Computed values

reaction Ir(MeCp)(cod)* → Ir(cyclo[CCH2CH2CHCHCH2CH2CH])(MeCp)* + H* on Ir(111) precovered with 7.4 O per nm², 1.61 nm² cell, cod: 1,5-cyclooctadiene by optB88-vdW//rev-vdW-DF2 (remark: the same calculation in rev-vdW-DF2 missed its lab check on clean surfaces' barriers; includes a transfer of charge that depends on the cell, and is probably overstated) => E_TS − E_IS, with the adsorbed reactant as initial state 1.43 eV